DFT results

| formula | case | theory | remark | ¹⁷O quadrupolar coupling constant C_Q [MHz] |
|---|---|---|---|---|
| low-density a-InGaZnO4 (ρ = 4.75 g/cm³) | O atom (bonded to 4 In; 2.59 Å from the defect) at an O vacancy (charge +2; the missing O was bonded to 3 In; nearest metals In at 2.4 Å, In at 2.6 Å, In at 2.9 Å, Zn at 3.1 Å and In at 4.0 Å) | LAK on r2SCAN geometries | such values missed their lab check; a learned potential made the glass | 3.84 |